First-principles data

Si, (Fᵢ + Au_Si) complex, charge -1, C1 but nearly Cs symmetry, local vibrational mode: the only one, mainly a stretch of Si-F by HSE06 at r2SCAN's lattice → ω_harm (64-site cell, 1 k-point) 801 cm-1
hydroxylated α-cristobalite SiO₂(101) (single silanols, 4.9 OH/nm²), gain peak (mostly the O-H stretch of hydrogen-bonded OH bonded to Si; the lower in wavenumber of 2 such) in the infrared difference spectrum (after less before, reacting groups only, field normal to the surface, 20 cm-1 line width) of the step Hf-O-H* + SiCl4 → Hf-O-SiCl3* + HCl (earlier: HfCl4 binds at O-H and loses Cl as HCl, then H2O replaces the grafted group's Cl with OH, releasing HCl (three times)), 1.6 nm² surface cell by r2SCAN+rVV10 (remark: such values missed their lab check in r2SCAN+rVV10; the product may have lower forms) → harmonic vibrational frequency 3441 cm-1
β-Si3N4(0001) with 6.0 NH2 and 6.0 NH per nm², band of the rock of CH3 bonded to N (mixed with the antisymmetric deformation of CH3 bonded to N; the highest in wavenumber of 4 such; one mode per cell) at the reacting site after the step N-H* + SiMe3(NMe2) → N-SiMe2(NMe2)* + CH4, 1.5 nm² cell by DFT-PBEsol (remark: such values missed their lab check in r2SCAN+rVV10; the product may have lower forms) → harmonic vibrational frequency 1250 cm-1